Calculated properties

PdAu7 [Fm-3m, No. 225], Pd-site Pt (Pt(Pd)), substituted fraction x = 1/4
functional: HSE06 hybrid DFT
ΔE_sub: 0.47 eV

NpPd3 [P6_3/mmc, No. 194], (0001)-oriented surface, 16.5 Å thick layer
functional: MACE-MPA-0 (machine-learned potential)
γ_surf: 1.13 J/m²

CuIn5S4Se4 [P-42m, No. 111], neutral vacancy on the In sublattice (V(In)) (next to 2 S and 2 Se), periodic cell with 28 atoms
functional: DFT (PBEsol)
remark: doubtful: the moment doesn't fit the electron count, so bands are partly filled on this k-mesh
total spin magnetic moment of the cell: 2.3 μ_B
maximum local spin moment: 0.329 μ_B

TaPdZn2 [P4/mmm], neutral Pd vacancy, 32-atom cell, from the pure elements
functional: r2SCAN meta-GGA
formation energy: 1.43 eV

KRhF6, (11-20)-oriented film, around 8 angstroms thick, outermost fluorine swapped out for bromine
functional: DFT (PBEsol)
valence band maximum below the vacuum level: 5.93 eV

MgTa4Rh5 [P4/mmm, No. 123], neutral antisite Rh on the Mg sublattice (Rh(Mg)), periodic cell with 40 atoms
functional: r2SCAN meta-GGA
average outward displacement of the defect's nearest neighbors: -0.011 angstrom
maximum displacement of a host atom from its unrelaxed position: 0.082 angstrom

HgI2Cl [P1, No. 1], I-site Se (Se(I)) (site 3 of 4), substituted fraction x = 1/16
functional: PET-OMat-S+D3(BJ) (machine-learned potential)
ΔE_sub: 1.33 eV

Ga2Al3P5 [I-4m2, No. 119], P-site Ge (Ge(P)) (site 1 of 3), substituted fraction x = 1/25
functional: MS-B86bl
remark: doubtful: it includes the strain energy of another functional's geometry
ΔE_sub: 2.38 eV

PbCdHg2Se4 [I-42m, No. 121]
functional: DFT (PBEsol)
ρ: 6.924 g cm⁻³
average nearest-neighbor distance: 2.686 angstrom
a: 6.327 angstrom
c lattice constant: 12.42 angstrom
mean bond length at the Cd site for 4-fold coordination: 2.644 angstrom
mean bond length at the Hg site for 4-fold coordination: 2.677 angstrom

FeCo4Ir7 [P2/m, No. 10]
functional: r2SCAN meta-GGA
DOS within ~0.4 eV of EF: 1.073 states/eV per atom
spin polarisation of the electronic states near the Fermi level: -13.90 %
Hill-averaged shear modulus GH: 132.5 GPa
aggregate Young's modulus Y (VRH): 342.9 GPa
maximum local spin moment: 3.090 μ_B
alloy formation enthalpy from the Cmmm parent compounds Fe5Ir7 and Co5Ir7: -5.390 meV/atom

Sr2PtPd3Ga4 [P-4m2, No. 115], Ga-site Si (Si(Ga)) (site 1 of 3), substituted fraction x = 1/16
functional: DFT (PBEsol)
DOS within ~0.4 eV of EF: 0.513 states/eV per atom

HgZn7SeTe7 [Pm, No. 6]
functional: DD-r2SCANH+SOC
computed widest DOS gap near the Fermi level EF: 1.435 eV
computed gap between the highest occupied and lowest unoccupied levels: 1.435 eV

FrNa2Bi [Pmmn, No. 59]
functional: r2SCAN meta-GGA
a: 5.506 angstrom
ρ: 4.692 g cm⁻³
average nearest-neighbor distance: 3.463 angstrom
minimum interatomic distance: 3.230 angstrom

Co5NiGa6 [Cmmm], (010) surface, 6.0 Å film
functional: WC
WF: 4.81 eV

SrRh2Bi2 [P2_1/m, No. 11], (010)-oriented surface, 7.1 Å thick layer
functional: PET-OMAD-S (machine-learned potential)
γ_surf: 0.69 J/m²

InGa5PAs5 [P2, No. 3], As-site O (O(As)) (site 3 of 3), substituted fraction x = 1/10
functional: HSE06 hybrid DFT
ΔE_sub: -0.01 eV

ScTa3Ru4 [P4/mmm, No. 123]
functional: HSE06 hybrid DFT
computed VBM–CBM gap: 0.00 eV

Pd6CuIn5 [C2/m]
functional: r2SCAN meta-GGA
a: 7.886 angstrom
b: 13.70 angstrom
c lattice constant: 4.559 angstrom

BaAu12 [C2/m]
functional: HSE06 hybrid DFT
DOS within ~0.4 eV of EF: 0.205 states/eV per atom

Hf2Cu3Ga [Fmmm, No. 69]
functional: DFT-LDA
remark: doubtful: it includes the strain energy of another functional's geometry
E_f: -0.25 eV/atom

Sr2Cu4ZnSi3 [P-4m2], neutral Si vacancy (5-fold site), 30-atom cell, from the pure elements
functional: r2SCAN meta-GGA
formation energy: 1.34 eV

Y4RhNi [C2/c]
functional: HSE06 hybrid DFT
remark: doubtful: it includes the strain energy of another functional's geometry
E_f: -0.48 eV/atom

Y2CF2 [P-3m1]
functional: HSE06 hybrid DFT
computed VBM–CBM gap: 1.96 eV

MgPd3Cu2 [P-3m1, No. 164], (10-10)-oriented surface, 3.7 Å thick layer
functional: HSE06 hybrid DFT
remark: doubtful: it includes the strain energy of another functional's geometry
γ_surf: 1.56 J/m²